monoclinic hafnium oxide in P2₁/c, No. 14, Se_O, in its lowest form at each charge | HSE06 (remark: not checked against measurements) | lowest principal elastic dipole moment at charge +2 and EF = Ev (positive sign: defect expands the lattice) 9.4 eV | P2 (principal elastic dipole components ordered P1 ≤ P2 ≤ P3, positive = expansive), q = +2, EF = E_VBM 14.0 eV | largest principal elastic dipole component, q = +2, Fermi level referenced to and set at the VBM (positive sign for lattice dilation) 21.6 eV